otherwise adsorbate-free Si(001)-(2×1), reaction H* + H* → H2(g) (recombinative desorption) at the two atoms of one dimer (Si-H and Si-H), surface supercell of 2.36 nm² | transition-state theory on HSE06-D3(BJ)//r2SCAN+rVV10 (remark: r2SCAN+rVV10 missed its lab check on barriers) | base-10 logarithm of the barrier-crossing rate constant in s⁻¹ at 400 °C: -4.2 | base-10 logarithm of the barrier-crossing rate constant in s⁻¹ at 600 °C: -0.2 | base-10 logarithm of the barrier-crossing rate constant in s⁻¹ at 800 °C: 2.4 | base-10 logarithm of the barrier-crossing rate constant in s⁻¹ at 1000 °C: 4.2
interstitial H in amorphous Ga-Zn oxide (Ga:Zn = 1:2), charge -1, with H bonded to Zn at 1.61 Å, Zn at 1.68 Å, and 2.59 Å from the nearest O | r²SCAN (remark: a learned potential made the glass; this method's wavenumbers just missed their lab check) | highest hydrogen mode frequency, harmonic: 1660 cm-1 | Bader charge of H: -0.40 e
amorphous In-Ga oxide (In:Ga = 1:1), In atom (neighbours O at 2.09, 2.10, 2.11, 2.28 and 2.36 Å; nearest metal Ga at 2.81 Å; 2.66 Å from the defect) at interstitial H (charge +1; as a hydroxyl; nearest metals In at 2.7 Å, In at 2.7 Å, Ga at 2.8 Å, In at 2.8 Å and In at 2.9 Å) | r²SCAN (remark: not checked against measurements; a learned potential made the glass; includes a lasting rearrangement of the glass; without the cell's charged background, about 0.2 eV higher per unit of positive charge; with the core hole its sign may differ) | initial-state indium 1s core-electron binding energy minus its mean value in the film without defects: 0.44 eV | initial-state In 1s core-level binding energy shift relative to the same atom in the defect-free structure: 0.47 eV
InGaZnO4 (amorphous, low density, 5.24 g/cm³), O atom (bonded to 2 Ga and 1 Zn; 2.87 Å from the defect) at an O vacancy holding one H (charge -1; as H on metal; the missing O was bonded to 1 Ga and 2 Zn; nearest metals Zn at 1.3 Å, Zn at 1.6 Å, Ga at 1.7 Å, In at 3.1 Å and Zn at 3.5 Å) | LAK on r2SCAN geometries (remark: such values missed their lab check; a learned potential made the glass; metals trap two of the electrons, and in HSE06 such forms are almost never as stable as charge +1) | electric quadrupole coupling constant C_Q of the O-17 nucleus: 4.74 MHz
gas-phase oxidative addition Pt(CH3)2(cod) + Si2H6 → Pt(SiH3)2(CH3)2(cod), cod: 1,5-cyclooctadiene | transition-state theory with Eckart tunneling on PW6B95-D3(BJ)//ωB97X-D3(BJ) (remark: the same calculation in ωB97M-V missed its lab check on rates; may be far slower at low pressure) | log10 of the high-pressure-limit rate constant (cm³ molecule⁻¹ s⁻¹) at 100 °C: -25.0 | log10 of the high-pressure-limit rate constant (cm³ molecule⁻¹ s⁻¹) at 200 °C: -23.0 | log10 of the high-pressure-limit rate constant (cm³ molecule⁻¹ s⁻¹) at 300 °C: -21.7 | log10 of the high-pressure-limit rate constant (cm³ molecule⁻¹ s⁻¹) at 400 °C: -20.8
amorphous In-Ga-Zn oxide (In:Ga:Zn = 10:1:1), O atom (bonded to 3 In and 1 Zn; 3.35 Å from the defect) at an O vacancy holding two H (charge 0; as two H on metals; the missing O was bonded to 3 In and 1 Zn; nearest metals In at 2.1 Å, In at 2.2 Å, Zn at 2.3 Å, In at 3.1 Å and In at 3.2 Å) | r²SCAN (remark: such values missed their lab check; a learned potential made the glass) | electric quadrupole coupling constant C_Q of the O-17 nucleus: 1.97 MHz | electric field gradient asymmetry parameter: 0.42
gas-phase silylation reaction Al(CH3)3 + SiHCl3 → Al(SiCl3)(CH3)2 + CH4 | PBE0-D3(BJ)//ωB97X-D3(BJ) (remark: not checked against measurements) | enthalpy change from reactants to products at 298 K: -26.8 kJ mol⁻¹
gas-phase dissociative ionization e⁻ + dmamp → CH2NMe2 + Me2CO⁺ + 2 e⁻, parent molecule: 1-dimethylamino-2-methyl-2-propoxyl radical | r2SCAN-D4//ωB97X-D3(BJ) (remark: not checked against measurements) | thermochemical onset at 0 K: 9.19 eV